Simulation summary

Q: What does RPBE molecular dynamics give for one impact of a neutral 25 eV Ar atom on β-Si3N4(0001) slab with 6.0 F atoms and 6.0 NH groups per nm² (incident along the normal, on a line that passes 0.15 Å from H 0.7 Å above the top and 0.52 Å from N 0.2 Å below the top, slab at 0 K) (remark: not checked against measurements; one trajectory, not a mean)?
A: The max. Ar depth relative to the highest host atom (positive below, negative above) is -0.12 angstrom and the maximum energy imparted to any substrate atom is 4.86 eV.

Task: estimate the r2SCAN+rVV10//rev-vdW-DF2 result for the reaction HCOOH* → CHOH* + O* on Mo(321) precovered with 6.3 Br per nm² (1.11 nm² cell) (remark: not checked against measurements).
Answer: ΔE of reaction with adsorbates at infinite separation -1.24 eV

Q: What does r2SCAN+rVV10 with HSE06 band edges give for Ag on Mo's site in 2H-MoSe2 in P63/mmc (remark: a charge may not be stable)?
A: The E_ZPL (hole capture, initial charge -2) is 1.10 eV, the lattice relaxation energy for hole capture by the -2 charge state is 0.10 eV, the average phonon energy ⟨ħω⟩ for hole trapping at a defect of charge -2 is 21 meV, the lower limit of the Huang-Rhys parameter for hole capture at q = -2 is 4.9, the classical barrier height E_b for nonradiative h⁺ capture at q = -2 is 2.40 eV and the free-to-bound emission linewidth at 300 K (hole capture in charge state -2) is 0.18 eV.

Task: estimate the TASK result for an O DB with two Al back bonds near the amorphous Al2O3/monolayer MoS2 interface (1.3 Å into the amorphous Al2O3 from interface 1) (remark: one site in one model; shallow levels aren't counted; the defect moves or rebonds away from this site; includes a wider rearrangement of the stack; its depth differs with its charge).
Answer: equilibrium charge state at E_F = E_VBM of monolayer MoS2 1 e and energetically favored charge state for a Fermi energy at the bottom of the conduction band of single-layer MoS2 -1 e

Task: estimate the PBE0-D3(BJ)/SMD//B3LYP-D4 result for HF2⁻-induced Si–C bond scission in Si(OH)3–CH3 (low-k OSG cluster model) in aqueous solution (no further explicit waters, etchant at 1 mol/L, associative path) (remark: this method missed its lab check; the change with temperature is unreliable; B3LYP-D4 and ωB97M-V disagree, so the saddle may be misplaced; with so few waters the barrier may be far off).
Answer: lg(k/s⁻¹) per bond from Eyring theory at 80 °C and c(etchant) = 1 mol/L -9.0

Q: What does ωB97X-D3(BJ) (ωB97X-V for some structures) give for the reactant complex of the gas-phase abstraction Co(Me-amd)2 + OH → Co(CH3NC(CH3)NCH2)(Me-amd) + H2O (triplet; Me-amd: N,N'-dimethylacetamidinate)?
A: The entropy relative to the separated reactants at 298 K and 1 bar is -140.6 J/(mol K).

Task: estimate the LAK ΔSCF on r2SCAN geometries result for a Ga atom (neighbours O at 1.83, 1.84 and 1.85 Å; H at 1.62 Å; nearest metal Ga at 3.08 Å; 1.62 Å from the defect) at an O vacancy with one H 3.1 Å away (charge -1; as H on metal; the missing O was bonded to 2 Ga and 1 Zn; the metals nearest to the vacant site are In at 1.8 Å, Zn at 2.1 Å, Ga at 2.7 Å, In at 3.0 Å and Ga at 3.1 Å) in non-crystalline In–Ga–Zn oxide with [In]:[Ga]:[Zn] = 1:1:2 (remark: not checked against measurements; a learned potential made the glass; it may ionize in a larger cell; metals trap two of the electrons, and in HSE06 such forms are almost never as stable as charge +1; without the cell's charged background, about 0.2 eV higher per unit of positive charge).
Answer: Ga 2p BE shift vs. mean Ga BE of the defect-free film -0.20 eV

Q: What does optB88-vdW//rev-vdW-DF2 give for the bond-breaking step RuF5* → RuF4* + fluorine adatom on ruthenium (0001) with a preadsorbed C2H5 density of 4.9 nm⁻² (1.02 nm² cell) (remark: the same calculation in rev-vdW-DF2 missed its lab check on clean surfaces' barriers; the layer has a lower arrangement that the search missed; the search may have missed a lower arrangement of the layer; further bonds break past the saddle)?
A: The transition-state energy relative to that on the clean surface, both referenced to the gas phase is -0.15 eV.

Task: estimate the PBEsol ΔSCF on r2SCAN+rVV10 geometries result for a surface N atom (bonded to 3 H and Hf; 1.0 Å above the adsorbate-free surface's top heavy atom) beside reacted HF (split into F (on Hf) and H (on N)) on aminated monoclinic HfO2(001), with 3.8 bridging NH2 and 3.8 bridging OH per nm² (coverage 0.95 per nm²) (remark: its lab check passed, but had no case like this; the surface is metastable, as it has a lower form; other products may be lower).
Answer: N 1s binding energy (referenced to the vacuum level of the adsorbate-free surface, calibrated to one measured line) 405.05 eV

Task: estimate the LAK on r2SCAN geometries result for an O atom (bonded to 1 In, 1 Ga and 2 Zn; 3.02 Å from the defect) at interstitial H (charge +1; as a hydroxyl; nearest metals In at 2.6 Å, Zn at 2.7 Å, In at 2.8 Å, Zn at 2.9 Å and In at 3.0 Å) in non-crystalline In–Ga–Zn oxide with [In]:[Ga]:[Zn] = 1:2:1 (remark: such values missed their lab check; a learned potential made the glass).
Answer: nuclear quadrupole coupling constant C_Q of ¹⁷O 3.28 MHz

Task: estimate the r2SCAN+rVV10//rev-vdW-DF2 result for the reaction SiF2N(CH3)2* → N(CH3)2* + SiF2* on Si/Ti-terminated C54-TiSi2(131) (axes a < b < c) (remark: not checked against measurements).
Answer: ΔE of reaction with adsorbates at infinite separation 0.38 eV

Q: What does r²SCAN give for an O atom (bonded to 3 In; to 3 In and 1 Zn without the defect; 3.60 Å from the defect) at two interstitial H from a split H2 (charge 0; as one H on metal and a hydroxyl; the metals nearest to either H are Zn at 1.6 Å, Zn at 1.7 Å, In at 2.6 Å, Zn at 2.6 Å and In at 2.6 Å) in amorphous oxide of In and Zn in the atomic ratio 2:1 (remark: such values missed their lab check; a learned potential made the glass)?
A: The nuclear quadrupole coupling constant C_Q of ¹⁷O is 4.25 MHz and the quadrupole asymmetry parameter η is 0.65.

Task: estimate the r2SCAN+rVV10 result for a surface Zn atom (bonded to O and 2 F, and to N of the adsorbate; 0.1 Å below the adsorbate-free surface's top heavy atom) beside intact adsorbed SiMe3(NMe2) on wurtzite ZnO(10-10) fluorinated to 11.9 F/nm² (coverage 0.75 per nm²) (remark: the surface is metastable, as it has a lower form; a bond of the surface opens).
Answer: d(Zn–O) 1.92 angstrom, shortest Zn-F bond distance 1.95 angstrom, largest bond length d(Zn–F) 1.98 angstrom and distance from surface Zn to the bonded N atom of the adsorbate 2.02 angstrom

Q: What does DD-r2SCAN give for P substituting for Si neighboring P substituting for Si (PSi–PSi) in alpha-quartz SiO2 in P3221 (net spin 0 μB at charge +2 and 1 μB at charge +1) (remark: one charge is never the lowest (negative U); the pair isn't bound at some charges; such values missed their lab check)?
A: The reorganization energy in charge state +2, from the optimized geometry of charge state +1 is 4.16 eV.

Task: estimate the r²SCAN result for an As vacancy neighboring Si substituting for As (VAs–SiAs) in zinc-blende GaAs (in its lowest form at each charge) (remark: the pair may not be bound).
Answer: relaxation volume in charge state -2 with the Fermi level at the valence band maximum -26.3 Å^3, V_rel (q = -2, E_F = CBM) -61.8 Å^3, (dE_f/dε_∥)_min over orientations, (001) biaxial strain, tension positive, q = -2, E_F = E_VBM 44 meV/%, maximum dE_f/dε over defect orientations for biaxial tensile strain in the (001) plane, q = -2, E_F at the VBM 322 meV/%, lowest slope of formation energy vs. tensile strain among defect orientations, uniaxial stress along [110], charge -2, Fermi level at the valence band maximum 14 meV/% and strain coefficient of the formation energy (tension positive) for uniaxial loading along [110] with free lateral relaxation, most positive over orientations, charge -2, Fermi level at E_V 165 meV/%

Q: What does r2SCAN+rVV10 give for the reaction CH3* + H* → CH4(g) (recombinative desorption) at two bonded surface atoms (Ga-CH3 and N-H) on biaxially strained GaN(10-10) (+1.5% in plane, otherwise clean) (1.35 nm² cell) (remark: this method missed its lab check on barriers)?
A: The E_a is 2.36 eV and the E_a,rev (from adsorbed products) is 0.99 eV.